DFT results

## Nb2CN (P-6m2)
GGA-PBE results
DOS within ~0.4 eV of EF: 0.486 states/eV per atom

## Ti3CN2 (P21/m), neutral Ti vacancy (V_Ti) (next to 2 C and 4 N), 24-site supercell
revTPSS results
DOS within ~0.4 eV of EF: 0.236 states/eV per atom

## TaMoC2 (P-6m2), N at the C position (N_C), 1 of 24 replaced
r2SCAN+rVV10 results
DOS within ~0.4 eV of EF: 0.454 states/eV per atom

## HfZrTiN3 (P3m1), neutral N vacancy (V_N) (next to 3 Hf and 3 Ti), 24-site supercell
optB88-vdW results
DOS within ~0.4 eV of EF: 0.387 states/eV per atom

## L12 NiPd3
GGA-PBEsol results
DOS within ~0.4 eV of EF: 1.542 states/eV per atom
degree of spin polarisation around EF: -39.19 %
VRH shear modulus G: 68.92 GPa
Hill-averaged Young's modulus: 185.8 GPa
maximum phonon frequency at Γ (simulation cell): 240.8 cm^-1
largest local magnetic moment (spin contribution): 0.765 μB

## Sr2TiNbO6 (P4/mmm)
GGA-PBE results
DOS within ~0.4 eV of EF: 0.199 states/eV per atom

## Ti2VN3 (I4/mmm), Co at the vanadium position (Co_V), 1 of 5 replaced
BLYP results
DOS within ~0.4 eV of EF: 0.589 states/eV per atom

## Au2InSn2Sb (P-4m2)
GGA-PBE results
DOS within ~0.4 eV of EF: 0.407 states/eV per atom

## ThSb2 (Cmme), Pb at the Sb position (Pb_Sb) (5-fold site), 1-in-16 doping, with +1.5% equibiaxial strain parallel to (110)
r²SCAN results
remark: doubtful
DOS within ~0.4 eV of EF: 0.473 states/eV per atom

## Ru2WN3 (P3m1), neutral W vacancy (V_W) (site 2 of 2), 48-site supercell
GGA-PBEsol results
DOS within ~0.4 eV of EF: 0.579 states/eV per atom

## Ge3Si3C2 (R3m)
GFN1-xTB (tight binding) results
DOS within ~0.4 eV of EF: 0.181 states/eV per atom

## ZrTiTe4 (P2/m), Hf at the Ti position (Hf_Ti), 1 of 4 replaced
r2SCAN+rVV10 results
DOS within ~0.4 eV of EF: 0.339 states/eV per atom